First-principles data

Within hybrid DFT (HSE06), BaCu<sub>2</sub>S<sub>2</sub> (Pnma, #62) is found to have a calculated E<sub>g</sub> (direct) of 2.07 eV. In experiments on it, the band gap is 2.3 eV (α). barium antimonate (P-31m, #162) was studied in hybrid DFT (HSE06), where its calculated E<sub>g</sub> (direct) equals 4.94 eV. KLaHfO<sub>4</sub> (P-42<sub>1</sub>m, #113) was studied in hybrid DFT (HSE06), where its calculated E<sub>g</sub> (direct) equals 5.61 eV. Within hybrid DFT (HSE06), AuScO<sub>2</sub> (R-3m, #166) is found to have a calculated E<sub>g</sub> (direct) of 2.95 eV, a crystal density of 8.23 g cm⁻³ and a ΔE vs. competing phases of 18 meV atom⁻¹.